| formula | case | method | remark | result |
|---|---|---|---|---|
| amorphous SiO2 dried to 1.4 free OH per nm², with strained Si atoms exposed | reaction AsH3 → AsH2* + H* (with the H going to the surface's O, opening one of the surface's Si-O bonds), 1.45 nm² cell | HSE06-D3(BJ)//r²SCAN+rVV10 | r2SCAN+rVV10 missed its lab check on barriers; one patch of a glass that a learned potential made; the slab has a lower form | activation barrier (from the adsorbed state) 1.10 eV; transition-state energy (relative to the separated reactants) 0.59 eV |
| Si(100) 2×1 with both atoms of every dimer bearing one F | etch step (*Ge)2(*GeF)SiF → the surface without it + SiF2(g) (SiF2 leaving, with its neighbour's F; Ge in place of three of the site's Si neighbours), 1.18 nm² cell | HSE06-D3(BJ)//r²SCAN+rVV10 | r2SCAN+rVV10 missed its lab check on barriers; for the first to leave a perfect terrace; the products lie above the transition state; the saddle covers only part of the step | activation barrier 2.58 eV; overall barrier (largest rise from any state to a later one, desorption included) 3.17 eV |